DFT results

Compound	Space group	System	Functional	Remark	Result
calcite-type ScBO3	R-3c	Eu on Sc's site	r2SCAN with HSE06 band edges	-	N_unpaired (q = +1) 5; N_unpaired (q = 0) 6; N_unpaired (q = -1) 7
double perovskite La₂MgGeO₆	-	Ni replacing Mg	r2SCAN with HSE06 band edges	further charges may be stable	ZPL energy for electron capture by the +2 charge state 4.46 eV; Franck-Condon shift dFC for capture of an electron by a center of charge +2 0.98 eV; avg. phonon energy (e⁻ capture at q = +2) 68 meV; Huang–Rhys factor S (lower bound, electron capture, q = +2) 14.4; classical barrier for nonradiative electron capture in the +2 charge state 3.08 eV; peak emission energy Eem for electron capture at charge +2 (if radiative) 3.48 eV
Cu₂SO₄(0 0 1) slab	Fddd	outermost layer CuO₂, subsurface S	r2SCAN+rVV10	-	isotropic surface stress f (tensile positive) 0.8 N/m
Rb₂ThF₆	P6̄2m	O replacing F, 3f site at (0.22, 0, 0)	r2SCAN with HSE06 band edges	-	photoluminescence linewidth at room temperature for recombination of a conduction-band electron with the defect in charge state 0 0.83 eV
HgCd3Se4	P-43m	In on Cd's site, in the growth that favours it most	r2SCAN+rVV10 with HSE06 band edges	-	ΔHf (EF = E_VBM + Eg/2) -0.44 eV
SmOF	R3̄m	C replacing O	HSE	further charges may be stable; 4f levels left out	E(+4/+2) - E_VBM 2.69 eV; E_CBM - E(+4/+2) 3.55 eV; E(+2/+1) - E_VBM 3.13 eV; E_CBM - E(+2/+1) 3.11 eV; E(+1/−1) - E_VBM 3.36 eV; E_CBM - E(+1/−1) 2.88 eV
Ba₄Mo₃O₁₀(1 0 3) slab	I4/mmm	outermost layer O, subsurface MoO and Ba and, on the other side, outermost layer O, subsurface O, MoO and Ba	r²SCAN	-	mean surface energy γ 1.36 J m⁻²; half the trace of the mean surface stress tensor (tensile positive) 0.6 N/m
Sr₂NiScPO₃	P4/nmm	-	r²SCAN	-	mean atomic volume 15 Å3/atom